First-principles data

- diamond cubic Si [Fd-3m], As on Si's site next to interstitial O, in its lowest form at each charge: DFT-HSE06 relaxation volume ΔV_rel of the +1 charge state, Fermi energy at the valence band edge 14.3 Å³, Ω_rel for q = +1 with E_F at the conduction-band minimum 11.4 Å³, change in formation energy per unit tensile biaxial strain in the (001) plane for charge state +1 with the Fermi level at the valence band maximum -110 meV/%, strain sensitivity of the defect formation energy under [110] uniaxial tensile stress, signed minimum over orientations (q = +1, Fermi level at VBM) -104 meV/%, upper limit over orientations of the formation energy vs. tensile strain slope, uniaxial stress along [110], charge +1, Fermi energy at the valence band edge 2 meV/%
- TiAl3 [No. 139], H bound to the Ti vacancy, 1 Ti and 3 Al around the H atom, energy to form the vacancy counted, H2 gas as the H source, removed Ti placed in a pure Ti reservoir: DFT-r2SCAN (remark: not checked against measurements; a site further from the vacancy may bind it more) dissolution energy neglecting zero-point vibrations 2.94 eV, heat of solution with zero-point correction 2.97 eV